According to r2SCAN, tetragonal Ca8H2As4O (#139) has a calculated minimum direct band gap of 1.54 eV.
At the HSE06 level, orthorhombic ZnTmCsTe3 (#63) (remark: 4f levels left out) shows a calculated minimum direct band gap of 2.11 eV, a calculated E_g^SOC of 1.86 eV and a calculated SOC-corrected minimum direct gap of 1.88 eV.